Calculated properties

Task: estimate the r2SCAN+rVV10 result for Ta2C(0001) [P-3m1]/La2Si2O7(011) [P2_1/c].
Answer: minimum interfacial distance 2.14 Å and dipole potential step across the interface 3.06 eV

Task: estimate the r2SCAN+rVV10 result for TiC(100) [Fm-3m]/LaVO4(011) [P2_1/c].
Answer: minimum interfacial distance 2.00 Å and dipole potential step across the interface 0.25 eV

Task: estimate the r2SCAN+rVV10 result for Nb2B3(111) [Cmcm]/In2Ge2O7(111) [C2/m].
Answer: minimum interfacial distance 1.43 Å and dipole potential step across the interface -0.55 eV

Task: estimate the r2SCAN+rVV10 result for Bi(0001) [R-3m]/TlBiTe2(0001) [R-3m].
Answer: minimum interfacial distance 3.37 Å and dipole potential step across the interface 0.40 eV

Task: estimate the r2SCAN+rVV10 result for Pd3B(010) [Pnma]/MgAl2O4(111) [Fd-3m].
Answer: minimum interfacial distance 2.11 Å and dipole potential step across the interface 2.02 eV

Task: estimate the r2SCAN+rVV10 result for C(110) [Fd-3m]/La2Hf2O7(110) [Fd-3m].
Answer: minimum interfacial distance 1.38 Å

Task: estimate the r2SCAN+rVV10 result for Pm-3m MgPd(100) on Ia-3 In2O3(100).
Answer: minimum interfacial distance 1.93 Å

Task: estimate the r2SCAN+rVV10 result for ThP(100) [Fm-3m]/OsAs2(010) [Pnnm].
Answer: minimum interfacial distance 2.88 Å and dipole potential step across the interface -2.01 eV

Task: estimate the r2SCAN+rVV10 result for AlTi4N3(0001) [P6_3/mmc]/Ba2MgWO6(111) [Fm-3m].
Answer: minimum interfacial distance 2.04 Å and dipole potential step across the interface 4.00 eV

Q: What does r2SCAN+rVV10 give for YSi2(10-10) [P6/mmm]/Al2O3(100) [C2/m]?
A: The minimum interfacial distance is 2.80 Å and the dipole potential step across the interface is 0.63 eV.

Task: estimate the r2SCAN+rVV10 result for MgIn2S4(100) [Fd-3m]/GaP(100) [F-43m].
Answer: minimum interfacial distance 2.33 Å and dipole potential step across the interface -0.35 eV

Task: estimate the r2SCAN+rVV10 result for RuAl(110) [Pm-3m]/InGaAs2(100) [P-4m2] [zincblende (110)].
Answer: minimum interfacial distance 2.39 Å and dipole potential step across the interface 0.52 eV

Q: What does r2SCAN+rVV10 give for SrAg5(11-21) [P6/mmm]/Lu2O3(100) [Ia-3]?
A: The minimum interfacial distance is 2.31 Å and the dipole potential step across the interface is 1.42 eV.

Task: estimate the r2SCAN+rVV10 result for V2AlC(0001) [P6_3/mmc]/InSiTe3(0001) [P-31m].
Answer: minimum interfacial distance 2.42 Å and dipole potential step across the interface 0.44 eV

Task: estimate the r2SCAN+rVV10 result for P3121 Te(10-10) on F-43m InP(100).
Answer: minimum interfacial distance 2.49 Å and dipole potential step across the interface -0.63 eV

Task: estimate the r2SCAN+rVV10 result for Nb2Se(001) [C2/m]/MoTe2(0001) [P6_3/mmc].
Answer: minimum interfacial distance 3.13 Å and dipole potential step across the interface -0.44 eV

Q: What does r2SCAN+rVV10 give for Cr3C(010) [Pnma]/GaN(110) [F-43m]?
A: The minimum interfacial distance is 1.74 Å and the dipole potential step across the interface is 0.28 eV.

Task: estimate the r2SCAN+rVV10 result for Fm-3m HfN(100) on Aea2 Si2CN4(100).
Answer: minimum interfacial distance 1.81 Å and dipole potential step across the interface -2.34 eV

Q: What does r2SCAN+rVV10 give for Pm-3m LaCd(110) on P-31m CdAs2O6(10-11)?
A: The minimum interfacial distance is 2.16 Å and the dipole potential step across the interface is -2.06 eV.

Task: estimate the r2SCAN+rVV10 result for HfO2(010) [Pbca]/SiO2(10-10) [P3_221].
Answer: minimum interfacial distance 1.64 Å

Task: estimate the r2SCAN+rVV10 result for ZrRu(110) [Pm-3m]/Se(10-10) [P3_121].
Answer: minimum interfacial distance 2.36 Å and dipole potential step across the interface -0.49 eV

Q: What does r2SCAN+rVV10 give for Pnnm NiSb2(110) on I4mm BaSrTi2O6(110) [perovskite (100)]?
A: The minimum interfacial distance is 1.97 Å and the dipole potential step across the interface is 0.52 eV.

Q: What does r2SCAN+rVV10 give for TiSi(210) [Pnma]/TeO3(01-12) [R-3c]?
A: The minimum interfacial distance is 1.68 Å and the dipole potential step across the interface is -3.23 eV.

Q: What does r2SCAN+rVV10 give for ZrNi3(10-11) [P6_3/mmc]/BaSe(100) [Fm-3m]?
A: The minimum interfacial distance is 2.35 Å and the dipole potential step across the interface is 1.84 eV.